Simulation summary

α-quartz SiO2 in P3221, Mg on Si's site next to N on O's site, charge -1, spin 1, about C1 symmetry, nucleus: N with 1 Si at 1.76 Å and 1 Mg at 2.12 Å, part of the defect and with the most spin by DFT-HSE06 → site-projected net spin of p character (PAW sphere) 1.158 electrons